DFT results

[r2SCAN-D4/SMD//B3LYP-D4] ring-opening reaction between aqueous OH⁻ and the strained-SiO2 model compound SiF2O(SiH2O) via Si–O scission at SiF2-O, associative pathway, 3 additional explicit waters, etchant concentration 1 mol/L (remark: this method missed its lab check; the change with temperature is unreliable; rough, as its top isn't a saddle): log10 k (Eyring, per bond, k in s⁻¹, 80 °C, 1 M etchant) = 6.6